formula	space group	case	method	computed E_gap [eV]	experiment
Cr₂OTeCl₂	Pmm2, no. 25	on the lattice of Cr2OTeBr2	DFT (PBE)	0.00	-
TiNiCu	I4mm, no. 107	+2% uniaxial strain along [110]	DFT (PBE)	0.00	-
W₄SSe₇	P3m1, no. 156	+2.4% uniaxial strain along [1-100]	GFN1-xTB (tight binding)	1.07	-
CaCdCo₄O₈	F-43m, no. 216	-	DFT (PBEsol)	0.55	-
dirubidium telluride	P6₃/mmc, no. 194	at 6 GPa	SCAN	2.80	Rb2Te (phase not stated) at ambient pressure: band gap 3.3 eV
SnSiO₄	Pc, no. 7	-2% biaxial strain in the (001) plane	HSE06@PBE	4.55	-
NbWS4	P-6m2	on the lattice of NbWSe4	r2SCAN+rVV10	0.00	-
TiSSe	P-3m1	-	DFT (LDA)	0.00	-